Computed values

compound  symmetry  case  theory  result
Sb(BO3)(TeO3)  P3  -  r2SCAN+rVV10  ρ 5.31 g cm⁻³; signed distance to the hull of all other phases (positive above) 21 meV per atom; crystal binding energy relative to isolated atoms 4.86 eV per atom
ORb5  #127  -  optB86b-vdW  ρ 2.19 g cm⁻³; signed distance to the hull of all other phases (positive above) 22 meV per atom; DOS at the Fermi level 0.48 per eV per atom
Ag2MgS4Sn  #82  -  DFT (r2SCAN)  ρ 4.23 g cm⁻³; signed distance to the hull of all other phases (positive above) 5 meV per atom; crystal binding energy relative to isolated atoms 3.48 eV per atom
AlBO3  P6322  -  DFT (r2SCAN)  ρ 3.54 g cm⁻³; signed distance to the hull of all other phases (positive above) 104 meV per atom; crystal binding energy relative to isolated atoms 6.50 eV per atom
Cd3GeLi2Se3Te3  #1  -  DFT (r2SCAN)  ρ 5.13 g cm⁻³; signed distance to the hull of all other phases (positive above) 36 meV per atom; crystal binding energy relative to isolated atoms 2.76 eV per atom
CaCdS2  P3m1  -  DFT (r2SCAN)  ρ 3.64 g cm⁻³; signed distance to the hull of all other phases (positive above) 106 meV per atom; crystal binding energy relative to isolated atoms 3.79 eV per atom
BaGa2Ge15In6Sr3  #146  -  DFT (r2SCAN)  ρ 5.52 g cm⁻³; signed distance to the hull of all other phases (positive above) 36 meV per atom; crystal binding energy relative to isolated atoms 3.46 eV per atom
Al2La8O51W14  #147  -  DFT (r2SCAN)  ρ 7.69 g cm⁻³; crystal binding energy relative to isolated atoms 6.68 eV per atom; DOS at the Fermi level 0.17 per eV per atom
H2RuTh  #187  -  DFT (r2SCAN)  ρ 10.17 g cm⁻³; crystal binding energy relative to isolated atoms 4.35 eV per atom; DOS at the Fermi level 0.317 per eV per atom
HfZr5N5  C2/m  -  DFT (r2SCAN)  ρ 8.13 g cm⁻³; signed distance to the hull of all other phases (positive above) 15 meV per atom; crystal binding energy relative to isolated atoms 7.13 eV per atom; DOS at the Fermi level 0.40 per eV per atom
Li3Mn3Sn2  C2/m  -  DFT (r2SCAN)  ρ 5.17 g cm⁻³; signed distance to the hull of all other phases (positive above) 20 meV per atom; crystal binding energy relative to isolated atoms 2.87 eV per atom; DOS at the Fermi level 0.29 per eV per atom
Ga2OTi6  #225  -  DFT (r2SCAN)  ρ 5.55 g cm⁻³; signed distance to the hull of all other phases (positive above) 27 meV per atom; crystal binding energy relative to isolated atoms 5.02 eV per atom
IrSn2  #225  -  r2SCAN+rVV10  ρ 11.18 g cm⁻³; signed distance to the hull of all other phases (positive above) -31 meV per atom; crystal binding energy relative to isolated atoms 5.16 eV per atom; DOS at the Fermi level 0.39 per eV per atom
As3B3Li24O32P8  #150  -  r2SCAN+rVV10  ρ 2.57 g cm⁻³; signed distance to the hull of all other phases (positive above) 108 meV per atom; crystal binding energy relative to isolated atoms 4.97 eV per atom
GeO6Pt2  #58  -  DFT (r2SCAN)  ρ 10.01 g cm⁻³; signed distance to the hull of all other phases (positive above) 17 meV per atom; crystal binding energy relative to isolated atoms 4.59 eV per atom
BiCuSeTe  #160  -  DFT (PBEsol)  ρ 7.38 g cm⁻³; signed distance to the hull of all other phases (positive above) 44 meV per atom; DOS at the Fermi level 0.00 per eV per atom
Mg2Pd2GeTe  P-4m2  -  r2SCAN+rVV10  ρ 6.51 g cm⁻³; signed distance to the hull of all other phases (positive above) 178 meV per atom; crystal binding energy relative to isolated atoms 3.75 eV per atom; DOS at the Fermi level 0.33 per eV per atom
CuLu2MnO6  #14  -  r2SCAN+U  ρ 8.86 g cm⁻³; signed distance to the hull of all other phases (positive above) 28 meV per atom
IrMo  #187  -  DFT (r2SCAN)  ρ 16.23 g cm⁻³; signed distance to the hull of all other phases (positive above) 144 meV per atom; crystal binding energy relative to isolated atoms 6.57 eV per atom; DOS at the Fermi level 0.74 per eV per atom
AlC6Cs2MnN6  #225  -  r2SCAN+rVV10  ρ 3.31 g cm⁻³; signed distance to the hull of all other phases (positive above) 39 meV per atom; crystal binding energy relative to isolated atoms 5.69 eV per atom
BiCsGe  #14  no spin  DFT (r2SCAN)  ρ 5.10 g cm⁻³; crystal binding energy relative to isolated atoms 2.57 eV per atom
Pb5Po2Te2  #129  -  r2SCAN+rVV10  ρ 9.03 g cm⁻³; signed distance to the hull of all other phases (positive above) 60 meV per atom; crystal binding energy relative to isolated atoms 3.11 eV per atom; DOS at the Fermi level 0.22 per eV per atom
Ba3Ta6Si4O26  P-62m  -  DFT (r2SCAN)  ρ 6.15 g cm⁻³; signed distance to the hull of all other phases (positive above) -29 meV per atom; crystal binding energy relative to isolated atoms 6.98 eV per atom
Ag2BInS4  #82  -  DFT (r2SCAN)  ρ 4.82 g cm⁻³; signed distance to the hull of all other phases (positive above) 23 meV per atom; crystal binding energy relative to isolated atoms 3.72 eV per atom